First-principles data

Task: estimate the DFT (PBE) result for a substitutional oxygen impurity at the nitrogen site in germanium(IV) nitride (space group I-43d) (1 in 16) (remark: doubtful).
Answer: substitution energy E_sub -0.8 eV

Q: What does DFT (PBEsol) give for the (110) surface of BeTe (space group F-43m) (9.9 Å film)?
A: The average nearest-neighbor distance ⟨dNN⟩ is 2.391 Å, the film thickness (nucleus to nucleus) is 8.259 Å and the separation of the closest pair of atoms is 2.362 Å.